First-principles data

At the r2SCAN+rVV10 level, a surface Cu atom (bonded to 9 Cu, and to 2 C of the adsorbate; 0.2 Å above the adsorbate-free surface's top heavy atom) beside intact adsorbed tricarbonyl(1,3-cyclohexadiene)ruthenium on bare Cu(111) (coverage 1.14 per nm²) (remark: partly dissociated, with a bond stretched by over 18%; at best metastable, as a reacted form is lower) shows a shortest Cu–Cu bond of 2.48 angstrom, a largest bond length d(Cu–Cu) of 2.65 angstrom, a shortest Cu(surface)–C(adsorbate) bond length of 2.40 angstrom and a d_max(Cu–C) to the adsorbate of 2.48 angstrom.